Computed values

Cs3GaO3 (cesium gallium oxide) (#12) was studied in r²SCAN, where its crystallographic density D_x equals 5.24 g cm⁻³, its E_hull (compound itself excluded from the hull) equals -84 meV per atom and its crystal binding energy relative to isolated atoms equals 3.60 eV per atom.
ScMoB4 (scandium molybdenum boride) (#71) was studied in r²SCAN, where its calculated band gap E_g equals 0.00 eV.